First-principles data

Calculations on Zr_Au in beta-AuTi3 [Pm-3n] (doped with 25% zirconium) with PBEsol+DMFT yield a largest paramagnetic-state d-shell local moment at long times of 0.232 μB and a largest instantaneous d-electron local moment of 1.673 μB.
With PBEsol+DMFT, we obtain for the (001) surface of V2Pt [I4/mmm] (11.8 Å film) a largest paramagnetic-state d-shell local moment at long times of 1.253 μB, a largest instantaneous d-electron local moment of 2.351 μB and a ratio of the quasiparticle effective mass to the band mass of 1.811.
Calculations on ilmenite-type sodium manganese trichloride with PBEsol+DMFT yield a largest paramagnetic-state d-shell local moment at long times of 4.865 μB and a largest instantaneous d-electron local moment of 4.878 μB.
Calculations on the (110) face of FeMnTa2 [P4/mmm] (film thickness 6.4 Å) with PBEsol+DMFT yield a largest paramagnetic-state d-shell local moment at long times of 1.376 μB, a largest instantaneous d-electron local moment of 2.369 μB and a ratio of the quasiparticle effective mass to the band mass of 1.930.
Calculations on Y_La (q = 0) in Co2LaY [Amm2] (cell size N_atoms = 28) with PBEsol+DMFT yield a largest paramagnetic-state d-shell local moment at long times of 0.259 μB and a largest instantaneous d-electron local moment of 1.461 μB.
Calculations on BaMnP [P4/nmm] with PBEsol+DMFT yield a largest paramagnetic-state d-shell local moment at long times of 1.653 μB, a largest instantaneous d-electron local moment of 2.450 μB and a ratio of the quasiparticle effective mass to the band mass of 3.327.
Calculations on a (110)-cut slab of AlNiP (slab thickness of about 12 Å, surface indexed in the ordered cell) with PBEsol+DMFT yield a largest paramagnetic-state d-shell local moment at long times of 0.028 μB, a largest instantaneous d-electron local moment of 0.955 μB and a ratio of the quasiparticle effective mass to the band mass of 1.085.
Calculations on Ga substituting for Sn in Ta2Fe3Sn [P63/mmc] (1 in 6) with PBEsol+DMFT yield a largest paramagnetic-state d-shell local moment at long times of 1.213 μB and a largest instantaneous d-electron local moment of 2.083 μB.
Calculations on the (100) face of copper(II) cyanamide [Cmcm] (film thickness 7.4 Å) with PBEsol+DMFT yield a largest paramagnetic-state d-shell local moment at long times of 0.016 μB, a largest instantaneous d-electron local moment of 0.462 μB and a ratio of the quasiparticle effective mass to the band mass of 1.004.
With PBEsol+DMFT, we obtain for the (0001) surface of Fe3As [P63/mmc] (8.4 Å film) a largest paramagnetic-state d-shell local moment at long times of 2.338 μB and a largest instantaneous d-electron local moment of 2.633 μB.
Calculations on the (001) surface of InCrO3 [Pnma] (10.3 Å film) with PBEsol+DMFT (remark: not the ground state) yield a largest paramagnetic-state d-shell local moment at long times of 2.909 μB and a largest instantaneous d-electron local moment of 3.046 μB.
Calculations on MnNi6Ta [P4/mmm] with PBEsol+DMFT yield a largest paramagnetic-state d-shell local moment at long times of 3.685 μB and a largest instantaneous d-electron local moment of 3.813 μB.
With PBEsol+DMFT, we obtain for Ni substituting for Mn in MnRh2Ga [Fm-3m] (25% Ni) a largest paramagnetic-state d-shell local moment at long times of 3.885 μB and a largest instantaneous d-electron local moment of 4.005 μB.
With PBEsol+DMFT, we obtain for Pt substituting for Mo in γ-MoC [P-6m2] (1 in 18) a largest paramagnetic-state d-shell local moment at long times of 0.109 μB and a largest instantaneous d-electron local moment of 1.710 μB.
Calculations on V_Fe (q = 0) (site 2 of 3) in Fe4HfTa [P-3m1] (cell size N_atoms = 36) with PBEsol+DMFT yield a largest paramagnetic-state d-shell local moment at long times of 1.084 μB and a largest instantaneous d-electron local moment of 2.086 μB.
Calculations on NbSeSi [P4/nmm] with PBEsol+DMFT yield a largest paramagnetic-state d-shell local moment at long times of 0.090 μB, a largest instantaneous d-electron local moment of 1.703 μB and a ratio of the quasiparticle effective mass to the band mass of 1.092.
Calculations on the (110) face of FeMo2Ta3 [P4/mmm] (film thickness 4.5 Å) with PBEsol+DMFT yield a largest paramagnetic-state d-shell local moment at long times of 0.423 μB, a largest instantaneous d-electron local moment of 1.823 μB and a ratio of the quasiparticle effective mass to the band mass of 1.173.
With PBEsol+DMFT, we obtain for C2Ga2TaV3 [P3m1] a largest paramagnetic-state d-shell local moment at long times of 0.212 μB and a largest instantaneous d-electron local moment of 1.802 μB.
With PBEsol+DMFT, we obtain for the (100) face of BaFe2Se4 [I4/m] (film thickness 7.7 Å) a largest paramagnetic-state d-shell local moment at long times of 2.433 μB and a largest instantaneous d-electron local moment of 2.735 μB.
Calculations on Sn3Te10V2 [C2/m] with PBEsol+DMFT yield a largest paramagnetic-state d-shell local moment at long times of 1.105 μB, a largest instantaneous d-electron local moment of 2.176 μB and a ratio of the quasiparticle effective mass to the band mass of 1.553.
Calculations on the (110) surface of Co2PdAl3 [P4/mmm] (5.9 Å film) with PBEsol+DMFT yield a largest paramagnetic-state d-shell local moment at long times of 0.479 μB, a largest instantaneous d-electron local moment of 1.416 μB and a ratio of the quasiparticle effective mass to the band mass of 1.605.
With PBEsol+DMFT, we obtain for the (100) face of orthorhombic lanthanum vanadium trioxide (film thickness 5.5 Å) (remark: not the ground state) a largest paramagnetic-state d-shell local moment at long times of 1.824 μB and a largest instantaneous d-electron local moment of 2.111 μB.
With PBEsol+DMFT, we obtain for the (110) face of Co2Ni3 [I4/mmm] (film thickness 5.2 Å) a largest paramagnetic-state d-shell local moment at long times of 1.703 μB and a largest instantaneous d-electron local moment of 1.895 μB.
With PBEsol+DMFT, we obtain for NbS6Se2Sn2V [Cm] a largest paramagnetic-state d-shell local moment at long times of 1.859 μB and a largest instantaneous d-electron local moment of 2.305 μB.